Calculated properties

r2SCAN meta-GGA gives SrGa6 (P4/mmm) an enthalpy of formation of -0.30 eV atom⁻¹.
r2SCAN meta-GGA predicts that CN4Y5 (No. 166) has an enthalpy of formation of -1.57 eV atom⁻¹.